{"compound": "Ag₂Pd₃Sn", "space_group": "C2/m, No. 12", "method": "PBEsol", "D(E) averaged from about 0.2 eV below to about 0.2 eV above EF [states/eV per atom]": 0.310}